Ge3 N16 Si5 (space group P-1) / MS1 (remark: doubtful: it includes the strain energy of another functional's geometry) / formation energy referenced to the Pa-3 phases of SiN<sub>2</sub> and GeN<sub>2</sub>: 14.69 meV atom⁻¹